Calculated properties

Compound, System, Functional, Remark, Formation energy from bulk wurtzite (P63mc) and free H₂O molecules at 0 K [meV per cation], Parent-phase energy above bulk wurtzite (P63mc) [meV per cation]
a free-standing (100) film of 6 cation layers cut from body-centred tetragonal (P42/mnm) AlN, "indexed on a 5.3 × 5.3 × 3.1 Å cell, 2×1 cell, with 3 H2O taken up on each face per 33 Å² cell", one-shot HSE06 on r2SCAN+rVV10 orbitals and geometries, not checked against measurements, -208.0, 66.6